According to r2SCAN meta-GGA, MgPd2Cu [Fm-3m] has an elastic modulus c11 of 173 GPa, an elastic modulus c12 of 119 GPa and an elastic modulus c44 of 84.4 GPa.
According to r²SCAN+rVV10, In2S5 [Cc] has an elastic modulus c44 of 16.0 GPa, an elastic modulus c55 of 20.5 GPa, an elastic modulus c66 of 9.7 GPa, an elastic modulus c15 of -0.1 GPa, an elastic modulus c25 of -0.1 GPa and an elastic modulus c35 of -5.9 GPa.